Simulation summary

r2SCAN+rVV10 run on clean (10-10)-oriented GaN surface, reaction B(C2H5)3(g) → B(C2H5)2* + C2H5* (dissociative adsorption; B(C2H5)2 goes to the N atom and C2H5 to the Ga atom) at two top atoms that face each other across a trough (bare Ga and bare N), 1.32 nm² cell finished: formed B-N bond length in the final state (FS) = 1.49 Å, formed C-Ga bond length in the final state (FS) = 1.99 Å